With r2SCAN+SOC, we obtain for Nb2W3 in R-3m an electronic DOS in a window of about ±0.2 eV centered on the Fermi energy of 0.481 states/eV per atom.

Calculations on BaAgCuAs2 in I-4m2 (on the lattice of BaMgCuAs2) with r2SCAN+SOC yield an electronic DOS in a window of about ±0.2 eV centered on the Fermi energy of 0.529 states/eV per atom.

With rSCAN, we obtain for NbCu2 in I4/mmm an electronic DOS in a window of about ±0.2 eV centered on the Fermi energy of 0.694 states/eV per atom and a ⟨vF⟩ of 5.884 10⁵ m/s.

With WC, we obtain for Zr4AuCu in I422 an electronic DOS in a window of about ±0.2 eV centered on the Fermi energy of 1.358 states/eV per atom.

Calculations on InGa2AsSb2 in P3m1 with DFT-HSE06 yield an electronic DOS in a window of about ±0.2 eV centered on the Fermi energy of 0.042 states/eV per atom.

With DFT-HSE06, we obtain for TaNi6In in P4/mmm an electronic DOS in a window of about ±0.2 eV centered on the Fermi energy of 0.109 states/eV per atom.

Calculations on TaMo7 in Cmmm with vdW-DF2 yield an electronic DOS in a window of about ±0.2 eV centered on the Fermi energy of 0.591 states/eV per atom.

Calculations on NbPd4 in I4/m ((001) biaxial strain, ε = -0.5%) with DFT-r2SCAN yield an electronic DOS in a window of about ±0.2 eV centered on the Fermi energy of 0.716 states/eV per atom, an E(ε) − E(0) of 0.471 meV atom⁻¹ and an avg. in-plane stress (+ = tension) of -0.960 GPa.

Calculations on AlW3 in P4/mmm with DFT-PBEsol yield an electronic DOS in a window of about ±0.2 eV centered on the Fermi energy of 0.812 states/eV per atom and a ⟨vF⟩ of 4.704 10⁵ m/s.

Calculations on VCoGe in P63/mmc (-2.4% (0001) biaxial strain, out-of-plane dimension fixed) with rSCAN (remark: doubtful: the average over energy may be far from the value at the Fermi level itself, and can even change the other way) yield an electronic DOS in a window of about ±0.2 eV centered on the Fermi energy of 0.933 states/eV per atom.

With DFT (LDA), we obtain for Nb3CN2 in I4/mmm an electronic DOS in a window of about ±0.2 eV centered on the Fermi energy of 0.433 states/eV per atom.

Calculations on Ca4Cu3AuGa2 in Cm with rev-vdW-DF2 yield an electronic DOS in a window of about ±0.2 eV centered on the Fermi energy of 0.523 states/eV per atom.

With DFT-r2SCAN, we obtain for CaPtAl2 in R3m an electronic DOS in a window of about ±0.2 eV centered on the Fermi energy of 0.381 states/eV per atom, a ⟨vF⟩ of 7.351 10⁵ m/s, a ħω_p (directional average) of 5.359 eV, a bare in-plane plasma frequency ωp,ab of 5.660 eV, a Drude ħω_p (c-axis component) of 4.698 eV and a product of resistivity and electron mean free path, averaged over directions of 13.75 10⁻¹⁶ Ω m².

With LDA (VWN), we obtain for ScTiCo4 in F-43m an electronic DOS in a window of about ±0.2 eV centered on the Fermi energy of 1.114 states/eV per atom.

With r2SCAN+rVV10, we obtain for CoAu2AgIn in P3m1 an electronic DOS in a window of about ±0.2 eV centered on the Fermi energy of 0.375 states/eV per atom, a spin polarization near the Fermi level of -24.10 % and a largest single-site spin moment (m_max) of 1.967 μB.

Calculations on Ag2NiAl3 in P4/mmm with r2SCAN+rVV10 yield an electronic DOS in a window of about ±0.2 eV centered on the Fermi energy of 0.191 states/eV per atom.

Calculations on Hf4PbGe in I422 with r2SCAN+SOC yield an electronic DOS in a window of about ±0.2 eV centered on the Fermi energy of 0.367 states/eV per atom.

Calculations on YCuAu2 in P4/mmm with optB86b-vdW yield an electronic DOS in a window of about ±0.2 eV centered on the Fermi energy of 0.580 states/eV per atom and a ⟨vF⟩ of 5.878 10⁵ m/s.

With SOGGA, we obtain for WMoPt2 in P4/mmm an electronic DOS in a window of about ±0.2 eV centered on the Fermi energy of 0.833 states/eV per atom and a ⟨vF⟩ of 4.200 10⁵ m/s.

With DFT-r2SCAN, we obtain for Ca2ZnSn in P4/mmm an electronic DOS in a window of about ±0.2 eV centered on the Fermi energy of 0.340 states/eV per atom and a ⟨vF⟩ of 7.669 10⁵ m/s.

With MGGAC, we obtain for Zn2Cu in P4/nmm an electronic DOS in a window of about ±0.2 eV centered on the Fermi energy of 0.208 states/eV per atom.

With rVV10, we obtain for VTe2 in R3m an electronic DOS in a window of about ±0.2 eV centered on the Fermi energy of 0.422 states/eV per atom, a ⟨vF⟩ of 1.923 10⁵ m/s, a spin polarization near the Fermi level of -46.98 % and a largest single-site spin moment (m_max) of 0.999 μB.

With DFT (LDA), we obtain for Ti4RhPd in P4/mmm ((001) biaxial strain, ε = -1%) an electronic DOS in a window of about ±0.2 eV centered on the Fermi energy of 0.710 states/eV per atom.

Calculations on YRh3Al2 in P6/mmm (on the lattice of YCu3Al2) with r2SCAN+SOC yield an electronic DOS in a window of about ±0.2 eV centered on the Fermi energy of 0.600 states/eV per atom.

Calculations on Ba3PtN in Pm-3m with HISS yield an electronic DOS in a window of about ±0.2 eV centered on the Fermi energy of 0.420 states/eV per atom.

Calculations on W3C2 in R-3c with DFT-PBEsol yield an electronic DOS in a window of about ±0.2 eV centered on the Fermi energy of 0.599 states/eV per atom.

With DFT (LDA), we obtain for Mg3Pd2AuGa3 in P-62m an electronic DOS in a window of about ±0.2 eV centered on the Fermi energy of 0.351 states/eV per atom.

Calculations on Ti2Ni in I4/mmm with DFT-PBEsol yield an electronic DOS in a window of about ±0.2 eV centered on the Fermi energy of 0.754 states/eV per atom, a ⟨vF⟩ of 3.437 10⁵ m/s, a ħω_p (directional average) of 4.447 eV, a bare in-plane plasma frequency ωp,ab of 4.648 eV, a Drude ħω_p (c-axis component) of 4.016 eV and a product of resistivity and electron mean free path, averaged over directions of 10.11 10⁻¹⁶ Ω m².

Calculations on InAl3N2As2 in P3m1 with DFT-r2SCAN yield an electronic DOS in a window of about ±0.2 eV centered on the Fermi energy of 0.072 states/eV per atom.

With DFT (LDA), we obtain for Nb3Cu2Al in P4/mmm an electronic DOS in a window of about ±0.2 eV centered on the Fermi energy of 0.628 states/eV per atom.

Calculations on Rh7Sn in Fm-3m with DFT-HSE06 (remark: doubtful) yield an electronic DOS in a window of about ±0.2 eV centered on the Fermi energy of 0.907 states/eV per atom.

With DFT-PBEsol, we obtain for FeNiP in P-62m (+5.4% shear, axes [11-20] and [0001]) an electronic DOS in a window of about ±0.2 eV centered on the Fermi energy of 0.628 states/eV per atom, a spin polarization near the Fermi level of -69.66 %, a largest single-site spin moment (m_max) of 1.302 μB, an E(ε) − E(0) of 12.08 meV atom⁻¹ and a stress in shear of 6.758 GPa.